rev-vdW-DF2 predicts that an ordered monolayer of the carboxylic acid C13H26O2 (R-COOH → RCOO* + H*, R = dodecyl, H* on a surface anion) on bare tetragonal SrTiO3(001), SrO-ended (3.3 molecules per nm², 1 per cell) has a number of gauche defects in the tails of 0 per cell, an average number of molecule–surface bonds of 4 per molecule and an average adsorbate–substrate bond length d(O–Sr) of 2.68 angstrom.
rev-vdW-DF2 gives an ordered monolayer of the carboxylic acid C12H22O2 (R-COOH → RCOO* + H*, R = undec-10-enyl, H* on a surface anion) on clean rutile TiO2 (110) surface (2.61 molecules per nm², 1 per cell) (remark: sensitive to the slab's thickness) a number of gauche defects in the tails of 0 per cell, an average number of molecule–surface bonds of 2 per molecule and an average adsorbate–substrate bond length d(O–Ti) of 2.08 angstrom.
rev-vdW-DF2 gives an ordered monolayer of the alcohol C8H18O (R-OH → RO* + ½ H2, R = octyl) on pristine Mo(110) (4.09 molecules per nm², 2 per cell) a number of gauche defects in the tails of 0 per cell, an average number of molecule–surface bonds of 3 per molecule and an average adsorbate–substrate bond length d(O–Mo) of 2.21 angstrom.
rev-vdW-DF2 predicts that an ordered monolayer of the alcohol C8H18O (R-OH → RO* + ½ H2, R = octyl) on unmodified TiN (100) surface (3.2 molecules per nm², 2 per cell) has a number of gauche defects in the tails of 0 per cell, an average number of molecule–surface bonds of 1 per molecule and an average adsorbate–substrate bond length d(O–Ti) of 1.87 angstrom.
rev-vdW-DF2 gives an ordered monolayer of the alkene C13H27N (Si-H* + R-CH=CH2 → Si-CH2CH2R*, R = 11-aminoundecyl) on hydrogen-terminated silicon (111) surface with a single hydrogen atom on every outermost silicon atom (3.91 molecules per nm², 2 per cell) a number of gauche defects in the tails of 0 per cell, an average number of molecule–surface bonds of 1 per molecule and an average adsorbate–substrate bond length d(C–Si) of 1.92 angstrom.
rev-vdW-DF2 gives an ordered monolayer of the carboxylic acid C13H23F3O2 (R-COOH → RCOO* + ½ H2, R = 12,12,12-trifluorododecyl) on pristine Ir(111) (4.49 molecules per nm², 2 per cell) a number of gauche defects in the tails of 0 per cell, an average number of molecule–surface bonds of 2 per molecule and an average adsorbate–substrate bond length d(O–Ir) of 2.11 angstrom.